DFT results

- SrCaZn2O4 (space group Pmn21): DFT-r2SCAN mixing energy relative to SrZnO₂ and CaZnO₂ in the Pnma structure 14.35 meV per atom